At the DFT (PBEsol) level, ScZr2N2 (Immm, No. 71) shows a formation energy of -1.60 eV per atom.
According to DFT (r2SCAN), BaSrPb2O6 (Imm2) has a volume of 15.3 Å³ per atom.
At the PET-OMat-S (machine-learned potential) level, RbSrAs (P4/nmm) shows a formation energy of -0.78 eV per atom.
At the hybrid DFT (HSE06) level, YRh4P3 (P4/mmm, No. 123) (on the lattice of CaRh4P3) shows a D(E) averaged from about 0.2 eV below to about 0.2 eV above E_F of 0.307 states/eV per atom.
According to vdW-DF-cx, ordered Sc0.4Ga0.6N (Imm2, No. 44) has a hole effective mass m_h* harmonically averaged over directions of 0.741 m0.
According to PBEsol0+SOC, MgCd2SeTe2 (C2, No. 5) has a theoretical band-gap energy of 1.69 eV.
According to DFT (r2SCAN), SrAuBi (I4_1md, No. 109) (remark: without LO-TO splitting) has a highest-frequency Γ mode without LO–TO splitting of 133 1/cm.
At the DFT (r2SCAN) level, LaAgPb (P6_3mc, No. 186) shows a volume of 27.6 Å³ per atom.